Q: What does a collision-limit estimate on PBE0-D3(BJ) give for the gas-phase reaction Si(allyl)Me3 → SiMe3 + allyl (remark: not checked against measurements)?
A: The log10 of an upper bound on the high-pressure rate constant in s⁻¹ (200 °C) is -14.5, the log10 of an upper bound on the high-pressure rate constant in s⁻¹ (300 °C) is -8.7 and the log10 of an upper bound on the high-pressure rate constant in s⁻¹ (400 °C) is -4.6.

Task: estimate the PBE0-D3(BJ)//ωB97X-D3(BJ) result for gaseous Ti(NMe2)(OH)3 (name: (dimethylamido)trihydroxotitanium) (remark: not checked against measurements).
Answer: vertical ionization energy 8.24 eV, adiabatic ionization energy 7.39 eV, adiabatic electron affinity 0.34 eV and anion vertical detachment energy 1.05 eV

Task: estimate the r²SCAN result for a single interstitial Li atom in a-GeO2 (net charge +1, mean of the cells) (remark: a learned potential made the glass).
Answer: Bader charge of Li (at the transition state of migration) 0.95 e, net spin moment (at the transition state of migration) 0 μB, distance from Li to its nearest atom (at the transition state of migration) 2.00 Å and strain energy of the glass (at the transition state of migration) 0.46 eV

Task: estimate the r²SCAN result for Al at the coincidence boundary between Mo (001) and TiN (001) (areal solute density 1/0.79 nm⁻², commensurate 8:9 surface cells, θ = 45°, ε(TiN) = -0.7%, -0.7%) (remark: this method missed its lab check; an idealized interface, with no sites tried inside the TiN).
Answer: Rice-Wang change in the work of separation per solute atom (negative if embrittling) (solute on the TiN fracture surface) 2.67 eV and change in the work of separation per area (solute on the TiN fracture surface) 0.54 J/m²

Q: What does r2SCAN+rVV10 give for TiO2 with a rutile-type crystal structure (coherently strained (001) film, biaxial ε∥ = -1%, P42/mnm symmetry) (remark: not checked against measurements)?
A: The strain energy relative to the stress-free cell is 7.6 meV per formula unit and the mean in-plane stress (positive if tensile) is -4.1 GPa.

Q: What does PBEsol on HSE06 geometries give for the model's only O atom bonded to two In, one Ga and one Zn in the amorphous InGaZn4O7 in a stack of non-crystalline Al2O3 layer over a non-crystalline InGaZn4O7 underlayer (remark: atoms' shifts narrowly missed their lab check; one small model of the interface)?
A: The initial-state O 1s binding-energy shift (relative to the mean line inside the amorphous InGaZn4O7) is 0.02 eV.

Q: What does optB86b-vdW on r2SCAN geometries give for Hf_Rh in cubic Rh (space group Fm-3m) (remark: not checked against measurements)?
A: The solution energy (against bulk Hf) is -2.44 eV.

Task: estimate the ωB97M-V//r2SCAN+rVV10 with a CCSD(T) cluster correction result for the reaction O-SiCl3* + NH3 → O-SiCl2(NH2)* + HCl (co-reactant's ligand exchange; following O-H* + SiCl4 → O-SiCl3* + HCl; the grafted Si is bonded to one O of the surface) on SiO2(101) surface (α-cristobalite) bearing 4.9 OH/nm² as single silanols (periodic surface cell, 1.63 nm²) (remark: r2SCAN+rVV10 missed its lab check on barriers).
Answer: activation barrier (from the adsorbed state) 0.55 eV, transition-state energy (relative to the separated reactants) -0.10 eV, reverse barrier (from the adsorbed state) 0.51 eV and overall barrier (largest rise from any state to a later one, desorption included) 0.69 eV

Q: What does ωB97M-V//ωB97X-D3(BJ) give for TaF5 + SiH2Cl2 → TaHF4 + SiHCl2F (gas-phase ligand exchange) (remark: not checked against measurements)?
A: The reaction enthalpy at 298 K is 24.9 kJ/mol, the Gibbs energy of reaction at 100 °C and 1 bar is 19.4 kJ/mol, the Gibbs energy of reaction at 200 °C and 1 bar is 17.7 kJ/mol, the Gibbs energy of reaction at 300 °C and 1 bar is 16.0 kJ/mol and the Gibbs energy of reaction at 400 °C and 1 bar is 14.3 kJ/mol.

Task: estimate the PBEsol result for As substituting for Si at the (103)[010] symmetric tilt grain boundary in C11b MoSi2 (one solute atom per 0.99 nm²) (remark: not checked against measurements).
Answer: Rice-Wang change in the work of separation per solute atom (negative if embrittling) (solute left where the cleavage finds it) -1.04 eV

Q: What does HSE06-D3//r2SCAN+rVV10 give for CF2 on an initially clean (100) surface of Si0.5Ge0.5 with tilted (buckled) dimers in a p(2×2) arrangement (molecular adsorption, coverage 0.82 nm⁻²) (remark: the same calculation in r2SCAN+rVV10 missed its lab check; one random arrangement of the alloy)?
A: The adsorption energy (negative if bound) is -2.02 eV.

Q: What does r2SCAN+rVV10 on rescaled rev-vdW-DF2 geometries give for Cu in place of one Ru atom in the top plane of the Al/Ru-terminated RuAl(110) surface (remark: the same calculation in rev-vdW-DF2 missed its lab check on pure metals; the slab may have a lower magnetic state)?
A: The substitution energy (Cu taken from solid Cu, Ru returned to solid Ru) is -0.37 eV and the segregation energy (from the like site 4.2 Å deep, negative if this site is favored) is -0.68 eV.

Task: estimate the r2SCAN+rVV10 result for the band of the wag of CH2 bonded to C and N (2 modes per cell) at the reacting site after the step N-H* + Hf(NEtMe)4 → N-Hf(NEtMe)3* + HNEtMe on (NH2 + H)/AlN(10-10) at full coverage (one NH2 atop each surface Al, one H atop each surface N) (supercell cross-section 0.9 nm²) (remark: not checked against measurements; noisy force constants; the product may have lower forms).
Answer: infrared intensity (per cell, field normal to the surface) 0.4 km/mol

Q: What does r2SCAN-D4//ωB97X-D3(BJ) give for electron-impact cracking of TaCl3I gas to TaCl3⁺ + I + 2e⁻ (remark: not checked against measurements)?
A: The thermochemical threshold energy at 0 K is 10.48 eV.

Task: estimate the HSE06 result for F on O's site next to N on O's site in θ-Al2O3 (space group C2/m) (in its lowest form at each charge) (remark: not checked against measurements).
Answer: change in formation energy at a hydrostatic volume change of -1.5% (charge -2, Fermi level at the valence band top) 184 meV, change in formation energy at a hydrostatic volume change of +1.5% (charge -2, Fermi level at the valence band top) -182 meV, change in formation energy at -2% biaxial strain in the (001) plane (charge -2, Fermi level at the valence band top) 437 meV, change in formation energy at -1% strain under uniaxial stress along [100] (charge -2, Fermi level at the valence band top) 66 meV and change in formation energy at +1% strain under uniaxial stress along [100] (charge -2, Fermi level at the valence band top) -58 meV

Task: estimate the r²SCAN result for a regular Al-O bond near the interface of Al2O3 on Ga-terminated GaAs(001) (1.2 Å into the amorphous Al2O3 from interface 1, the upper cation-terminated (001) face of GaAs against Al2O3, total charge 0, reaction: Al-O + H2 → Al-H + H-O) (remark: one path at one site in one model; not checked against measurements).
Answer: forward barrier 0.77 eV, reverse barrier 0.24 eV and reaction energy (final less initial state) 0.53 eV

Task: estimate the r²SCAN result for the Σ7 (21-30) twin boundary in WC-type WC.
Answer: radius of the largest interstitial hole, to the nearest nucleus 1.88 Å

Q: What does LAK ΔSCF on r2SCAN geometries give for an O atom (neighbours Ga at 1.97 Å (which has 5 O), In at 2.13 Å (6 O), In at 2.19 Å (6 O); 2.42 Å from the defect) at interstitial H (charge -1; as H on metal; nearest metals Ga at 1.6 Å, Ga at 2.0 Å, Ga at 2.8 Å, In at 3.2 Å and In at 3.2 Å) in a-In-Ga-O (cation ratio In:Ga = 1:1) (remark: not checked against measurements; a learned potential made the glass; usually not the lowest form at this charge; without the cell's charged background, about 0.2 eV higher per unit of positive charge)?
A: The core-level O 1s binding-energy shift (relative to its element's mean in the defect-free film) is -0.40 eV.

Task: estimate the B2GP-PLYP-D3(BJ)//ωB97X-D3(BJ) result for the gas-phase dissociative ionization e⁻ + WF5(OEt) → WF4(OEt) + F⁺ + 2 e⁻ (remark: not checked against measurements).
Answer: thermochemical threshold energy at 0 K 22.40 eV

Q: What does r2SCAN-D4//PBE0-D3(BJ) give for the gas-phase reaction MoBr5 + SiH4 → MoHBr4 + SiH3Br (remark: not checked against measurements)?
A: The activation enthalpy at 298 K (one step, from separated reactants) is 52.3 kJ/mol.

Q: What does optB88-vdW//rev-vdW-DF2 give for the surface reaction HCO_ads → CH_ads + O_ads on single-crystal Ir(111) (remark: not checked against measurements)?
A: The reaction energy (each species adsorbed separately) is -0.21 eV.

Q: What does r2SCAN + defect scattering theory give for Si_i in tetragonal SiZr2 (space group I4/mcm) (remark: not checked against measurements)?
A: The residual resistivity in the dilute limit (averaged over directions) is 36.4 μΩ cm per at.%, the residual resistivity in the dilute limit (along a) is 44.9 μΩ cm per at.% and the residual resistivity in the dilute limit (along c) is 19.4 μΩ cm per at.%.

Q: What does r²SCAN give for Te_N at the (10-10) IDB* inversion domain boundary in hexagonal GaN (space group P63mc) (charge state +1) (remark: not checked against measurements)?
A: The segregation energy (on the site nearest the fault plane, negative if bound) is 0.111 eV and the segregation energy (on the lowest site near the fault, negative if bound) is -0.102 eV.

Q: What does HSE06-D3(BJ)//r2SCAN+rVV10 give for the reaction Zn(OCH3)2* → Zn vacancy + Zn(OCH3)2(g) at a top Zn atom (originally bonded to 4 F and 1 O) on fluorinated wurtzite ZnO(10-10) with 11.9 F/nm² (1.34 nm^2 surface supercell) (remark: not checked against measurements; the surface is metastable, as it has a lower form)?
A: The desorption energy of the etch product is 3.32 eV.

Q: What does HSE06 on r2SCAN geometries give for an O atom (bonded to 4 In; 3.73 Å from the defect) at an O vacancy holding two H (charge +2; as one H on metal and a hydroxyl; the missing O was bonded to 3 In and 1 Zn; nearest metals In at 2.0 Å, In at 2.5 Å, In at 2.6 Å, Zn at 2.6 Å and In at 3.6 Å) in amorphous In-Ga-Zn-O (In:Ga:Zn = 5:1:3) (remark: such values missed their lab check; a learned potential made the glass)?
A: The quadrupole coupling C_Q of ¹⁷O is 2.52 MHz.

Q: What does r²SCAN give for an Al atom occupying an Ta site in amorphous Ru37Ta37N26 (mean across local environments, one per site) (remark: a learned potential made the glass)?
A: The Bader charge of Al is 2.21 e, the Bader volume of Al is 5.1 Å³, the magnetic moment of Al is 0.0 μB and the distance from Al to its nearest atom is 1.96 Å.

Task: estimate the r2SCAN with HSE06 band edges result for H on O's site in wurtzite BeO (space group P63mc) (in the growth that favours it most, with chemical potentials relative to the elements of -0.71 eV for H and -5.95 eV for O) (remark: not checked against measurements).
Answer: formation energy with Fermi level at valence band top (charge +1) -3.32 eV, formation energy with Fermi level at valence band top (charge 0) 4.16 eV, formation energy with Fermi level at valence band top (charge -1) 11.12 eV and formation energy with Fermi level in mid gap 1.46 eV

Q: What does r²SCAN give for O-deficient orthorhombic Pca2_1 Hf0.5Zr0.5O2 with uncompensated vacancies on 1.56% of the O sites ((001) film, -2% biaxial strain, one Hf16Zr16O63 SQS) (remark: not checked against measurements)?
A: The lattice constant a is 5.158 Å, the lattice constant b is 4.951 Å and the lattice constant c is 5.138 Å.

Task: estimate the PBEsol on r2SCAN+rVV10 geometries result for a free-standing (011) film of 8 cation layers cut from monoclinic (P21/c) ZrO2 (at -1.5% biaxial strain, bare) (remark: not checked against measurements).
Answer: surface energy (mean of both faces, relative to the equally strained crystal) 1.5 J/m2, energy relative to the bulk monoclinic (P21/c) phase without strain 444.8 meV per cation, energy of the equally strained crystal that it was cut from relative to the bulk monoclinic (P21/c) phase without strain 11.7 meV per cation and magnitude of the difference between its faces' vacuum levels 0.00 eV

Q: What does HSE06 ΔSCF on r2SCAN geometries give for a Ga atom (neighbours O at 1.83, 1.84, 1.84 and 1.91 Å; nearest metal Zn at 3.03 Å; 2.52 Å from the defect) at interstitial H (charge +1; as a hydroxyl; nearest metals Zn at 2.2 Å, Ga at 2.5 Å, Ga at 2.8 Å, Zn at 2.8 Å and In at 3.0 Å) in amorphous In-Ga-Zn oxide (In:Ga:Zn = 3:1:2) (remark: not checked against measurements; a learned potential made the glass; without the cell's charged background, about 0.2 eV higher per unit of positive charge)?
A: The core-level Ga 2p binding-energy shift (relative to its element's mean in the defect-free film) is 0.27 eV.

Task: estimate the rev-vdW-DF2 result for bismuth adatom on free-standing single-layer 1T-ZrSe2 (remark: such values missed their lab check).
Answer: transition level above valence band (+2/+1) -0.29 eV, transition level below conduction band (+2/+1) 0.75 eV and transition level relative to the vacuum level (+2/+1) -6.06 eV

Task: estimate the r²SCAN result for an O atom (bonded to 1 In, 1 Ga and 1 Zn at 1.78 to 2.16 Å) in a-InGaZnO4 model prepared by cooling at 270 K/ps (quenched sample no. 2, free of defects) (remark: such values missed their lab check; a learned potential made the glass).
Answer: quadrupole coupling C_Q of ¹⁷O 4.54 MHz and field-gradient asymmetry η 0.39